DFT results

a-SiO₂ with an OH site density of 4.1 sites/nm², reaction [C8H18O3P]* + Ru(tmm)(CO)3 → [C8H18O3P]Ru(tmm)(CO)2* + CO (Ru(tmm)(CO)3 = tricarbonyl(trimethylenemethane)ruthenium) at a full inhibitor layer of octylphosphonic acid (bound by OctPO3H2 + OH* → PC8H18O3* + H2O; 4.1 per nm²), less one molecule per cell,, 1.45 nm² slab cell, gas phase at 10 Pa / transition-state theory on HSE06-D3(BJ)//r2SCAN+rVV10 (remark: not checked against measurements; an unconfirmed saddle; one patch of a glass that a learned potential made; the reference layer relaxed to a lower form; the separated products may be too high; the slab has a lower form; with estimated vibrations) / log10(net TOF / s⁻¹) at 150 °C, without competing reactions -22.7 / log10(net TOF / s⁻¹) at 250 °C, without competing reactions -18.7 / log10(net TOF / s⁻¹) at 350 °C, without competing reactions -16.0
a-HfO₂ with an OH site density of 6.7 sites/nm², reaction HfCl4 → HfCl3* + Cl* at a full inhibitor layer of FC6H4NH2 (bound by FC6H4NH2 + OH* → C6H5NF* + H2O; 3.3 per nm²), 1.19 nm² slab cell, gas phase at 10 Pa / transition-state theory on HSE06-D3(BJ)//r2SCAN+rVV10 (remark: not checked against measurements; from a constrained structure, not a true saddle; one patch of a glass that a learned potential made; the top may be a constrained point on the way into the layer; the top of the way in, as none of the reaction's own was located; with estimated vibrations) / log10(net TOF / s⁻¹) at 150 °C, without competing reactions -2.1 / log10(net TOF / s⁻¹) at 250 °C, without competing reactions -1.8 / log10(net TOF / s⁻¹) at 350 °C, without competing reactions -1.7
clean Cu(111) surface, reaction Ta(NtBu)(NMe2)3 → C10H26N4Ta* + H* (by C-H scission; Ta(NtBu)(NMe2)3 = (tert-butylimido)tris(dimethylamido)tantalum) at a full inhibitor layer of aniline (bound by aniline → C6H6N* + ½ H2; 5.4 per nm²), less one molecule per cell,, 1.48 nm² slab cell, gas phase at 10 Pa / transition-state theory on optB88-vdW//r2SCAN+rVV10 (remark: not checked against measurements; a product has no bond to the surface, and might desorb; assumes that the H is carried off; with estimated vibrations) / log10(net TOF / s⁻¹) at 150 °C, without competing reactions -16.3 / log10(net TOF / s⁻¹) at 250 °C, without competing reactions -14.1 / log10(net TOF / s⁻¹) at 350 °C, without competing reactions -12.6